{"formula": "reconstructed amorphous SiO2 surface with free OH, with 4.1 HCl/nm² added", "case": "recoil ejection of SiCl2 from the surface, single trajectory, recoil energy 32.21 eV, whole SiCl2 group kicked along the outward surface normal, 2 Si–O bonds to the surface, group's Si atom 1.29 Å below the topmost atom, 1.45 nm² cell, 0 K", "xc": "r2SCAN molecular dynamics", "remark": "a learned potential made the glass", "kinetic energy of the SiCl2 along the normal (at 56.72 fs) [eV]": 13.89, "kinetic energy of the SiCl2 along the normal (at 67.22 fs) [eV]": 13.01, "kinetic energy of the SiCl2 along the normal (at 76.22 fs) [eV]": 12.67, "kinetic energy of the SiCl2 along the normal (at 86.72 fs) [eV]": 12.50}
{"formula": "m-HfO2", "case": "Sn_{Hf}–S_{O} complex, energetically preferred configuration in each charge state", "xc": "HSE", "remark": "not checked against measurements", "relaxation volume (charge 0) [Å³]": 8.1, "slope of the formation energy with tensile biaxial strain in the (001) plane (charge 0) [meV/%]": -214, "slope of the formation energy with tensile strain under uniaxial stress along [100] (charge 0) [meV/%]": -35}